DFT results

crystal  system  theory  remark  ¹¹⁵In nuclear quadrupole coupling constant (C_Q) [MHz]  EFG tensor asymmetry
amorphous In-Zn oxide (In:Zn = 5:1)  In atom (bonded to 5 O at 2.06 to 2.29 Å), defect-free, quenched sample 4  r²SCAN  such values missed their lab check, which had only other elements; a learned potential made the glass  -204  0.61